- TaPt₈ (I4/mmm), (001) slab, 5.9 Å thick layer: r2SCAN density of states within about 0.2 eV of the Fermi level 0.881 states/eV per atom